- PbCaSr2Se4 (P2/m): r2SCAN+rVV10 nearest neighbours (Ca–Se) 3.01 Å, nearest neighbours (Pb–Se) 3.07 Å, nearest neighbours (Sr–Se) 3.07 Å
- InPt2Ca3 (Immm): r2SCAN nearest neighbours (Ca–Pt) 2.88 Å, nearest neighbours (Pt–In) 2.98 Å
- Ni3Mn2TiP6O24 (P1): r2SCAN+U nearest neighbours (P–O) 1.48 Å, nearest neighbours (Ti–O) 1.84 Å, nearest neighbours (Mn–O) 1.94 Å, nearest neighbours (Ni–O) 1.94 Å
- ThSnTe3 (P21/m): r2SCAN+rVV10 nearest neighbours (Sn–Te) 2.99 Å, nearest neighbours (Th–Te) 3.17 Å
- TiCuKS3 (P21/m): r2SCAN nearest neighbours (Cu–S) 2.24 Å, nearest neighbours (Ti–S) 2.38 Å, nearest neighbours (K–S) 3.15 Å
- RhRuTaSc (F-43m): r2SCAN nearest neighbours (Sc–Rh) 2.75 Å, nearest neighbours (Sc–Ru) 2.75 Å, nearest neighbours (Ta–Ru) 2.75 Å
- C11H21NO7 (P21): r2SCAN+rVV10 nearest neighbours (H–O) 0.98 Å, nearest neighbours (H–N) 1.02 Å, nearest neighbours (C–H) 1.09 Å, nearest neighbours (C–O) 1.22 Å
- Rh9Ir2Pt (P4/mmm): r2SCAN nearest neighbours (Rh–Ir) 2.66 Å, nearest neighbours (Rh–Rh) 2.69 Å, nearest neighbours (Rh–Pt) 2.70 Å
- V2KBr6 (C2/m): r2SCAN+U+rVV10 nearest neighbours (V–Br) 2.58 Å, nearest neighbours (K–Br) 3.21 Å
- Cu9La20O40 (P-1): r2SCAN nearest neighbours (Cu–O) 1.82 Å, nearest neighbours (La–O) 2.31 Å
- ScHf6Zr (Amm2): r2SCAN nearest neighbours (Hf–Hf) 3.13 Å, nearest neighbours (Hf–Zr) 3.14 Å, nearest neighbours (Sc–Hf) 3.14 Å
- Ca2YMg9 (R-3m): r2SCAN nearest neighbours (Mg–Mg) 3.00 Å, nearest neighbours (Ca–Mg) 3.52 Å, nearest neighbours (Y–Mg) 3.53 Å
- La5ScMg2 (I4/mmm): r2SCAN nearest neighbours (La–La) 3.49 Å, nearest neighbours (La–Mg) 3.49 Å, nearest neighbours (La–Sc) 3.49 Å
- ScRuCu2 (P4/mmm): r2SCAN nearest neighbours (Cu–Cu) 2.65 Å, nearest neighbours (Sc–Ru) 2.65 Å
- Sc3Ni6P5 (Pmmn): r2SCAN nearest neighbours (Ni–P) 2.20 Å, nearest neighbours (Sc–P) 2.74 Å
- Na2CoU2(C2O4)6·4H2O (P-1): r2SCAN+U nearest neighbours (H–O) 0.97 Å, nearest neighbours (C–O) 1.23 Å, nearest neighbours (Co–O) 2.08 Å, nearest neighbours (Na–O) 2.32 Å, nearest neighbours (U–O) 2.37 Å